First-principles data

Compound	Case	Functional	Remark	Oxygen-17 quadrupolar coupling C_Q [MHz]
amorphous InGaZnO$_{4}$ generated with a cooling rate of 270 K/ps	O atom (bonded to 1 Ga and 3 Zn; 3.58 Å from the defect) at interstitial H (charge +1; as a hydroxyl; nearest metals Zn at 2.6 Å, Ga at 2.7 Å, In at 2.7 Å, Zn at 2.7 Å and Zn at 2.8 Å)	HSE06 on r²SCAN geometries	such values missed their lab check; a learned potential made the glass	-4.33